Calculated properties

The band of the O-H stretch of OH bonded to Si (3 modes per cell) at the reacting site before the step O-H* + HfCl4 → O-HfCl3* + HCl on (101) surface of α-cristobalite SiO₂ with 4.9 Q³ silanols/nm² (A_cell = 1.6 nm²) was studied in PBEsol (remark: not checked against measurements; rough, from few k-points), where its infrared intensity (per cell, summed over both in-plane directions) equals 1200 km/mol. Within r2SCAN+rVV10, the band of the wag of SiH2 bonded to two Si (2 modes per cell) at the reacting site before the step H* + H* → H2(g) (with one atom from each of two neighbouring top atoms that aren't dimerised (SiH-H and SiH-H); each site atom also has an outer H) on H-terminated Si(001)-(2×1) (A_cell = 2.4 nm²) (remark: not checked against measurements; this method's intensities are noisy on Si and Ge, and weak ones by twofold or more) is found to have an infrared intensity (per cell, field normal to the surface) of 0.3 km/mol. Within rev-vdW-DF2, the band of the bend of NH bonded to two Si (mixed with the antisymmetric Si-N stretch of NH bonded to two Si; the higher in wavenumber of 2 such; one mode per cell) at the reacting site after the step N-H* + MoCl5 → N-MoCl4* + HCl on β-Si₃N₄(0001) functionalized with NH₂ at 6.0/nm² and NH at 6.0/nm² (A_cell = 1.5 nm²) (remark: not checked against measurements; the product may have lower forms) is found to have an infrared intensity (per cell, field normal to the surface) of 18 km/mol.